Simulation summary

Within PBEsol, tetragonal manganese telluride [No. 136] (remark: not the ground state) is found to have a density of 4.755 g/cm³, a mean distance to the nearest neighbour of 2.692 Å, a lattice constant a of 7.510 Å, a lattice constant c of 4.521 Å and a mean distance from the Mn site to its 4 nearest neighbours of 2.709 Å. In experiments on MnTe (α, NiAs type, P63/mmc), the density is 6.14 g/cm³ (from older lattice constants, X-ray lattice constants).
Au3TaS3Te [R3m] was studied in PBEsol, where its density equals 7.956 g/cm³, its mean distance to the nearest neighbour equals 2.431 Å, its lattice constant a equals 8.581 Å, its lattice constant c equals 9.777 Å and its mean distance from the Au site to its 6 nearest neighbours equals 2.682 Å.
Within r²SCAN, zinc-blende aluminum antimonide is found to have a density of 4.178 g/cm³, a mean distance to the nearest neighbour of 2.678 Å, a lattice constant a of 6.184 Å and a mean distance from the Al site to its 4 nearest neighbours of 2.678 Å. When it is measured, the density is 4.26 g/cm³ (300 K) and a = 6.13 Å (single crystal, 300 K).
rhombohedral Ca3CdO4 [No. 166] was studied in r²SCAN, where its density equals 4.500 g/cm³, its mean distance to the nearest neighbour equals 2.386 Å, its lattice constant a equals 3.397 Å, its lattice constant c equals 65.70 Å and its mean distance from the Ca site to its 6 nearest neighbours equals 2.393 Å.